formula  space group  system  method  remark  defect formation energy [eV]
Pb$_5$HgTe$_6$  C2/m, no. 12  neutral Te vacancy (site 2 of 2), 36-atom supercell, referenced to the pure elements  optB86b-vdW  doubtful: it includes the strain energy of another functional's geometry  1.48